[r2SCAN] CoNiSn3 (Pnma): net moment = 0.0 μB per atom
[r2SCAN] Ba3Ir2O9 (P63/mmc): net moment = 0.0 μB per atom
[r2SCAN] V₄Rh₁₆Zn₁₉Ge (Pm) (remark: the magnetic order is undecided): net moment = 0.0 μB per atom
[r2SCAN+rVV10] CsRb₂Mg₂Cl₇ (I4/mmm): net moment = 0.0 μB per atom
[r2SCAN+rVV10] BiSc₅Te₄ (Immm): net moment = 0.0 μB per atom
[r2SCAN] V₃₂N₃ (P2/m): net moment = 0.0 μB per atom
[HSE06] K₂PdS (P3₁21): net moment = 0.0 μB per atom
[r2SCAN] Pt₂Ga₃ (P3̄m1): net moment = 0.0 μB per atom